Relaxed structures from a DFT study of Al on Si's site at the C core of the 90° Shockley partial in SiC (F-43m)

They can include metastable forms and reference structures, such as a clean host or a free molecule. Learned potentials proposed many of the starting structures, and made any amorphous part.

The defect in the dipole's cell (AlC288Si287, charge +1), relaxed in r2SCAN:
576
Lattice="15.0888 -15.1411 0.0158 16.9147 15.1411 -0.0209 0 0 12.3218" pbc="T T T"
C 12.057 -10.415 0.01
Si 13.831 -9.78 0.01
C 8.438 -7.867 0.008
C 13.825 -7.881 0.007
Si 15.606 -7.255 0.006
C 15.644 -5.363 0.005
C 20.928 -5.381 0.006
Si 22.702 -4.782 0.022
Si 6.603 -4.705 0.01
Si 12.089 -4.719 0.003
Si 17.431 -4.734 0.003
C 22.753 -2.901 0.023
C 27.849 -2.917 0.005
C 6.528 -2.805 0.006
C 12.187 -2.821 0.003
C 17.533 -2.845 0
Si 2.881 -2.203 0.008
Si 14.029 -2.201 0.003
C 2.636 -0.311 0.022
C 14.278 -0.314 0.005
Si 6.044 0.373 0.026
C 16.269 2.211 -0.003
Si 18.077 2.843 -0.007
Si 12.825 2.904 -0.001
C 18.15 4.733 -0.001
C 23.55 4.678 0.029
C 12.863 4.764 0.004
Si 25.36 5.336 0.016
Si 14.631 5.381 0.001
Si 19.952 5.351 0.004
C 9.341 7.244 -0.002
C 14.636 7.255 0.004
C 19.967 7.252 0.001
Si 11.106 7.858 0.019
Si 16.403 7.888 -0.002
Si 21.759 7.88 0.006
C 11.083 9.716 0.047
C 16.367 9.774 -0.006
C 21.734 9.788 -0.005
Si 12.83 10.359 0.004
Si 18.131 10.406 -0.009
C 18.038 12.298 -0.017
Si 10.929 0.506 0.113
Si 23.536 2.741 0.077
Si 24.526 -2.319 0.17
C 25.057 -0.499 0.605
Si 8.788 0.517 1.194
C 26.598 -0.487 1.309
C 13.061 -12.937 1.543
Si 14.812 -12.295 1.548
C 14.741 -10.406 1.548
C 20.033 -10.366 1.532
Si 16.503 -9.769 1.547
C 11.14 -7.872 1.547
C 16.492 -7.884 1.545
C 21.778 -7.88 1.54
Si 12.929 -7.252 1.548
Si 18.26 -7.249 1.544
C 18.291 -5.37 1.544
C 7.55 -5.296 1.547
C 12.968 -5.347 1.548
Si 20.066 -4.753 1.546
Si 9.366 -4.671 1.512
Si 14.771 -4.73 1.546
C 20.143 -2.873 1.539
C 14.874 -2.836 1.548
C 9.405 -2.731 1.458
Si 11.325 -2.163 1.528
Si 16.693 -2.206 1.539
C 22.153 -0.394 1.489
C 16.925 -0.319 1.525
Si 18.756 0.311 1.497
Si 30.174 0.315 1.506
C 3.266 2.23 1.533
C 13.638 2.223 1.54
C 18.948 2.198 1.527
C 8.447 2.32 1.472
Al 26.254 2.71 1.54
Si 20.789 2.8 1.534
Si 4.981 2.912 1.515
Si 15.424 2.854 1.539
Si 10.202 2.955 1.53
C 15.492 4.738 1.541
C 20.843 4.707 1.542
C 10.219 4.796 1.54
C 26.246 4.752 1.537
Si 6.697 5.41 1.511
Si 11.991 5.387 1.545
Si 17.277 5.368 1.539
C 17.291 7.259 1.539
C 22.668 7.25 1.548
Si 13.75 7.877 1.546
Si 19.074 7.887 1.539
C 13.717 9.75 1.547
C 19.044 9.785 1.534
Si 15.466 10.396 1.535
Si 20.823 10.422 1.534
C 15.377 12.279 1.521
Si 17.114 12.928 1.521
C 16.903 14.819 1.513
Si 11.116 -9.8 1.551
Si 23.548 -7.287 1.55
Si 7.547 -7.237 1.558
C 23.544 -5.444 1.559
Si 25.294 -4.832 1.624
C 3.83 -2.816 1.554
Si 21.919 -2.274 1.552
Si 26.968 -2.319 1.552
Si 5.61 -2.158 1.566
C 5.338 -0.264 1.608
C 11.717 -0.294 1.586
Si 3.471 0.349 1.559
Si 13.491 0.34 1.554
Si 22.659 5.319 1.567
C 11.989 7.244 1.556
C 25.265 -2.992 1.715
C 24.283 2.068 1.658
Si 23.899 0.236 1.86
C 9.084 -0.277 2.928
Si 8.59 -2.12 3.033
C 29.293 -0.342 3.01
Si 21.332 0.268 3.019
Si 27.411 0.283 2.973
Si 7.581 2.959 3.021
C 7.581 4.803 3.047
C 15.723 -12.926 3.087
Si 17.463 -12.28 3.09
C 12.054 -10.421 3.086
C 17.398 -10.401 3.087
Si 13.828 -9.784 3.085
Si 19.148 -9.755 3.082
C 8.438 -7.87 3.104
C 13.825 -7.886 3.086
C 19.133 -7.887 3.083
Si 15.606 -7.257 3.085
Si 20.895 -7.27 3.081
Si 10.235 -7.235 3.083
C 15.645 -5.365 3.085
C 20.903 -5.416 3.085
C 10.256 -5.299 3.074
Si 22.67 -4.843 3.091
Si 6.653 -4.651 3.093
Si 12.079 -4.708 3.086
Si 17.43 -4.736 3.083
C 22.674 -3.021 3.088
C 27.852 -2.903 3.099
C 12.158 -2.803 3.095
C 17.529 -2.848 3.08
C 6.649 -2.672 3.091
Si 2.871 -2.204 3.087
Si 14.019 -2.196 3.089
Si 19.322 -2.224 3.077
C 2.637 -0.31 3.087
C 14.277 -0.309 3.105
C 19.533 -0.338 3.057
Si 0.823 0.327 3.069
Si 16.099 0.326 3.081
Si 10.865 0.361 3.101
C 27.296 2.139 3.128
C 11.013 2.242 3.064
C 16.275 2.212 3.077
C 21.627 2.154 3.107
C 5.829 2.345 3.066
Si 18.083 2.841 3.073
Si 29.028 2.811 3.066
Si 12.791 2.864 3.077
C 12.845 4.738 3.083
C 18.156 4.734 3.077
C 23.545 4.678 3.127
Si 25.361 5.331 3.072
Si 9.344 5.408 3.075
Si 14.621 5.367 3.081
Si 19.958 5.354 3.081
C 14.63 7.246 3.084
C 9.339 7.254 3.083
C 19.977 7.262 3.079
Si 11.11 7.853 3.101
Si 16.399 7.883 3.079
Si 21.774 7.896 3.084
C 11.093 9.7 3.128
C 16.363 9.77 3.075
C 21.764 9.827 3.075
Si 12.829 10.363 3.092
Si 18.127 10.404 3.072
C 18.032 12.295 3.063
Si 14.469 12.918 3.054
Si 5.992 0.506 3.186
Si 23.515 2.744 3.178
Si 24.356 -2.344 3.267
C 23.839 -0.518 3.73
Si 8.128 0.523 4.284
C 22.298 -0.504 4.405
C 26.734 -0.391 4.547
C 13.061 -12.937 4.626
Si 14.814 -12.298 4.628
C 14.739 -10.408 4.628
C 20.033 -10.364 4.63
Si 11.148 -9.788 4.624
Si 16.502 -9.771 4.627
C 11.14 -7.873 4.623
C 16.49 -7.886 4.626
C 21.779 -7.878 4.623
Si 12.933 -7.252 4.624
Si 18.258 -7.253 4.623
Si 23.548 -7.278 4.638
Si 7.544 -7.236 4.637
C 12.969 -5.351 4.622
C 18.287 -5.376 4.624
C 23.545 -5.429 4.644
C 7.548 -5.299 4.636
Si 20.061 -4.765 4.623
Si 9.363 -4.673 4.626
Si 14.773 -4.732 4.624
C 20.132 -2.894 4.621
C 3.816 -2.83 4.622
C 14.877 -2.84 4.624
C 9.4 -2.734 4.627
Si 21.906 -2.328 4.61
Si 26.96 -2.272 4.629
Si 5.586 -2.162 4.627
Si 16.693 -2.206 4.621
C 16.922 -0.32 4.62
Si 3.424 0.347 4.636
Si 13.441 0.345 4.644
Si 18.734 0.316 4.602
Si 30.156 0.314 4.567
C 3.262 2.231 4.618
C 13.629 2.223 4.621
C 18.932 2.204 4.62
C 8.438 2.323 4.559
Si 20.764 2.817 4.624
Si 26.358 2.795 4.625
Si 4.98 2.917 4.622
Si 10.197 2.916 4.598
Si 15.422 2.851 4.617
C 15.491 4.736 4.62
C 20.836 4.719 4.628
C 26.28 4.709 4.618
C 10.215 4.772 4.61
Si 22.651 5.332 4.645
Si 6.699 5.409 4.598
Si 11.986 5.378 4.625
Si 17.276 5.365 4.618
C 11.988 7.238 4.638
C 17.29 7.256 4.619
C 22.664 7.257 4.63
Si 13.75 7.871 4.625
Si 19.073 7.883 4.619
C 13.719 9.742 4.626
C 19.041 9.78 4.612
Si 15.465 10.397 4.614
Si 20.819 10.415 4.613
C 15.376 12.285 4.6
Si 17.114 12.93 4.6
C 16.9 14.822 4.582
Si 25.303 -4.823 4.683
C 25.278 -2.977 4.738
Si 11.292 -2.163 4.652
C 5.202 -0.286 4.675
C 11.57 -0.272 4.691
C 24.558 2.138 4.737
Si 24.988 0.259 4.946
C 7.826 -0.288 5.999
Si 21.512 0.26 6.046
Si 8.324 -2.155 6.106
C 19.625 -0.339 6.101
C 29.367 -0.34 6.122
Si 27.565 0.265 6.077
C 21.684 2.156 6.137
C 5.876 2.259 6.147
Si 7.585 2.946 6.109
C 7.58 4.793 6.132
Si 9.345 5.395 6.15
C 18.038 12.299 6.144
Si 14.473 12.909 6.14
C 15.722 -12.926 6.169
Si 17.462 -12.278 6.172
C 12.056 -10.416 6.169
C 17.399 -10.396 6.168
Si 13.834 -9.78 6.168
Si 19.148 -9.738 6.163
C 8.442 -7.883 6.177
C 13.824 -7.883 6.167
C 19.139 -7.869 6.164
Si 15.606 -7.255 6.166
Si 10.24 -7.249 6.164
Si 20.907 -7.25 6.163
C 15.643 -5.363 6.166
C 20.928 -5.38 6.167
C 10.27 -5.329 6.154
Si 22.702 -4.783 6.183
Si 6.602 -4.704 6.173
Si 12.088 -4.722 6.163
Si 17.431 -4.734 6.164
C 22.753 -2.901 6.184
C 27.849 -2.919 6.166
C 6.528 -2.805 6.168
C 12.186 -2.823 6.164
C 17.534 -2.845 6.161
Si 2.881 -2.203 6.169
Si 14.028 -2.202 6.164
Si 19.335 -2.221 6.152
C 2.637 -0.311 6.183
C 14.277 -0.315 6.166
Si 0.814 0.326 6.157
Si 16.088 0.325 6.154
Si 6.045 0.374 6.188
C 16.267 2.211 6.16
C 27.27 2.157 6.173
C 11.06 2.343 6.155
Si 18.075 2.843 6.157
Si 23.549 2.751 6.221
Si 29.046 2.826 6.15
Si 12.824 2.904 6.16
C 18.15 4.733 6.161
C 23.549 4.68 6.188
C 12.863 4.764 6.165
Si 25.355 5.322 6.159
Si 14.631 5.381 6.162
Si 19.951 5.352 6.165
C 9.341 7.244 6.159
C 14.636 7.255 6.165
C 19.966 7.252 6.163
Si 11.106 7.857 6.18
Si 16.403 7.888 6.159
Si 21.758 7.88 6.167
C 11.083 9.715 6.207
C 16.367 9.775 6.155
C 21.733 9.788 6.157
Si 12.83 10.357 6.165
Si 18.131 10.406 6.152
Si 24.525 -2.322 6.329
Si 10.93 0.506 6.273
C 25.057 -0.501 6.765
Si 8.787 0.517 7.358
C 26.593 -0.496 7.474
C 9.404 -2.734 7.619
C 22.168 -0.383 7.649
C 8.447 2.321 7.634
C 13.062 -12.936 7.703
Si 14.818 -12.294 7.709
C 14.742 -10.406 7.708
C 20.034 -10.366 7.693
Si 11.131 -9.81 7.712
Si 16.505 -9.769 7.708
C 11.13 -7.888 7.708
C 16.493 -7.883 7.706
C 21.778 -7.88 7.701
Si 12.928 -7.258 7.709
Si 23.548 -7.288 7.711
Si 7.546 -7.242 7.719
Si 18.261 -7.248 7.705
C 12.964 -5.353 7.709
C 18.292 -5.369 7.704
C 23.544 -5.444 7.719
C 7.55 -5.301 7.708
Si 20.067 -4.751 7.706
Si 9.365 -4.674 7.673
Si 14.77 -4.733 7.707
C 20.147 -2.869 7.7
C 3.83 -2.816 7.715
C 14.873 -2.837 7.709
Si 21.925 -2.271 7.713
Si 26.967 -2.328 7.713
Si 5.61 -2.157 7.727
Si 11.324 -2.164 7.689
Si 16.694 -2.206 7.7
C 11.716 -0.295 7.747
C 16.927 -0.319 7.686
Si 3.473 0.349 7.721
Si 13.49 0.34 7.715
Si 18.759 0.312 7.658
Si 30.175 0.314 7.667
C 3.269 2.23 7.694
C 13.637 2.223 7.701
C 18.953 2.199 7.688
Si 26.275 2.723 7.708
Si 20.796 2.802 7.694
Si 4.983 2.913 7.676
Si 15.423 2.855 7.7
Si 10.202 2.954 7.692
C 15.492 4.738 7.702
C 20.845 4.708 7.703
C 26.244 4.665 7.698
C 10.218 4.796 7.701
Si 22.657 5.321 7.728
Si 6.697 5.41 7.672
Si 11.991 5.386 7.706
Si 17.276 5.369 7.701
C 11.989 7.244 7.717
C 22.667 7.249 7.709
C 17.29 7.259 7.7
Si 13.75 7.876 7.707
Si 19.073 7.888 7.7
C 13.717 9.749 7.708
C 19.043 9.786 7.696
Si 15.466 10.396 7.696
Si 20.822 10.423 7.695
C 15.376 12.281 7.682
Si 17.114 12.928 7.682
C 16.903 14.82 7.674
Si 25.294 -4.835 7.785
C 5.338 -0.264 7.77
C 24.383 2.105 7.817
C 25.264 -2.995 7.875
Si 23.921 0.232 8.029
C 9.085 -0.277 9.089
Si 27.4 0.266 9.12
C 15.728 -12.926 9.245
Si 17.467 -12.279 9.25
C 12.054 -10.424 9.249
C 17.399 -10.4 9.247
Si 13.833 -9.784 9.248
Si 19.149 -9.755 9.243
C 13.824 -7.887 9.247
C 19.134 -7.887 9.244
Si 15.606 -7.257 9.246
Si 20.896 -7.269 9.242
Si 10.236 -7.24 9.247
C 15.644 -5.366 9.246
C 20.904 -5.415 9.246
C 10.255 -5.304 9.234
Si 12.079 -4.71 9.248
Si 17.431 -4.735 9.244
C 22.676 -3.019 9.249
C 17.531 -2.848 9.241
Si 2.871 -2.204 9.248
Si 14.019 -2.197 9.25
Si 19.325 -2.223 9.238
Si 8.59 -2.12 9.193
C 2.638 -0.31 9.247
C 19.54 -0.336 9.216
C 29.287 -0.338 9.168
Si 0.825 0.327 9.229
Si 16.099 0.326 9.241
Si 21.34 0.269 9.179
C 11.012 2.242 9.225
C 16.275 2.212 9.236
C 27.247 2.161 9.211
C 5.83 2.346 9.228
Si 18.083 2.841 9.232
Si 29.036 2.815 9.219
Si 12.791 2.864 9.238
Si 7.581 2.96 9.183
C 12.845 4.738 9.244
C 18.156 4.735 9.238
C 7.581 4.803 9.208
Si 9.344 5.408 9.236
Si 14.62 5.367 9.242
Si 19.958 5.355 9.243
C 14.63 7.246 9.245
C 9.339 7.254 9.244
C 19.977 7.263 9.24
Si 16.399 7.883 9.24
Si 21.773 7.896 9.246
C 16.363 9.77 9.236
C 21.764 9.826 9.235
Si 18.127 10.404 9.233
C 18.033 12.295 9.223
Si 14.468 12.917 9.214
C 8.442 -7.886 9.256
Si 22.671 -4.842 9.253
Si 6.652 -4.65 9.253
C 27.852 -2.905 9.26
C 12.157 -2.804 9.255
C 6.648 -2.672 9.251
C 14.276 -0.309 9.265
Si 10.864 0.36 9.262
Si 5.993 0.506 9.349
C 21.654 2.155 9.257
C 23.546 4.679 9.289
Si 25.356 5.319 9.251
Si 11.11 7.852 9.262
C 11.093 9.7 9.289
Si 12.83 10.36 9.253
Si 24.358 -2.345 9.429
Si 23.54 2.753 9.352
C 23.843 -0.514 9.894
Si 8.126 0.523 10.443
C 22.3 -0.503 10.565
C 26.734 -0.392 10.699
Si 30.157 0.313 10.728
C 8.438 2.323 10.72
C 16.901 14.822 10.74
C 13.065 -12.937 10.771
Si 14.816 -12.298 10.782
C 14.74 -10.408 10.789
C 20.033 -10.363 10.791
Si 11.149 -9.788 10.794
Si 16.502 -9.771 10.788
C 11.14 -7.873 10.785
C 16.49 -7.886 10.787
C 21.779 -7.878 10.783
Si 12.933 -7.252 10.787
Si 18.258 -7.252 10.784
Si 23.548 -7.278 10.799
Si 7.544 -7.236 10.796
C 12.97 -5.351 10.784
C 18.287 -5.375 10.785
C 23.545 -5.428 10.805
C 7.548 -5.299 10.791
Si 20.061 -4.765 10.784
Si 25.302 -4.823 10.844
Si 9.363 -4.673 10.787
Si 14.773 -4.732 10.785
C 20.133 -2.893 10.782
C 3.816 -2.83 10.783
C 14.878 -2.84 10.784
C 9.4 -2.734 10.787
Si 21.907 -2.328 10.772
Si 26.96 -2.272 10.789
Si 5.585 -2.162 10.787
Si 11.292 -2.163 10.812
Si 16.694 -2.206 10.781
C 5.2 -0.286 10.836
C 16.922 -0.319 10.779
Si 3.424 0.347 10.797
Si 13.441 0.345 10.805
Si 18.735 0.316 10.761
C 3.262 2.231 10.779
C 13.629 2.223 10.781
C 18.936 2.204 10.774
Si 20.769 2.816 10.78
Si 26.361 2.796 10.801
Si 4.98 2.917 10.784
Si 10.196 2.915 10.76
Si 15.423 2.851 10.777
C 15.491 4.736 10.781
C 20.837 4.718 10.786
C 26.282 4.709 10.783
C 10.215 4.772 10.771
Si 22.652 5.332 10.813
Si 6.699 5.409 10.758
Si 11.986 5.378 10.787
Si 17.276 5.365 10.779
C 11.988 7.238 10.799
C 17.29 7.256 10.779
C 22.664 7.256 10.79
Si 13.75 7.871 10.787
Si 19.073 7.883 10.78
C 13.719 9.742 10.787
C 19.041 9.78 10.773
Si 15.465 10.396 10.774
Si 20.819 10.415 10.774
C 15.376 12.284 10.76
Si 17.114 12.929 10.76
C 25.278 -2.977 10.9
C 11.57 -0.272 10.852
C 24.561 2.14 10.905
Si 24.992 0.261 11.116
C 7.825 -0.287 12.158
Si 21.505 0.259 12.21
Si 27.576 0.274 12.225
C 15.718 -12.927 12.328
Si 17.459 -12.279 12.332
C 17.398 -10.396 12.329
Si 19.147 -9.739 12.324
C 19.139 -7.869 12.325
Si 10.24 -7.244 12.328
Si 20.907 -7.25 12.324
C 10.271 -5.324 12.314
Si 8.324 -2.154 12.266
Si 19.333 -2.222 12.313
C 19.62 -0.341 12.261
C 29.373 -0.347 12.281
Si 0.812 0.326 12.318
Si 16.088 0.325 12.313
C 27.327 2.13 12.253
C 21.668 2.155 12.291
C 5.875 2.258 12.308
C 11.061 2.343 12.316
Si 29.044 2.821 12.301
Si 7.585 2.946 12.27
C 7.58 4.793 12.293
Si 9.345 5.395 12.311
Si 14.474 12.908 12.301
